When an O atom (bonded to 3 In and 1 Ga; 3.27 Å from the defect) at interstitial H (charge -1; as a hydroxyl; nearest metals Zn at 2.4 Å, In at 2.7 Å, Zn at 2.8 Å, In at 2.9 Å and In at 2.9 Å) in underdense amorphous InGaZnO₄ of density 5.24 g/cm³ is calculated with HSE06 on r2SCAN geometries (remark: such values missed their lab check; a learned potential made the glass; it may ionize in a larger cell; metals trap two of the electrons, and in HSE06 such forms are almost never as stable as charge +1), the ¹⁷O NMR quadrupolar coupling parameter C_Q is 2.58 MHz.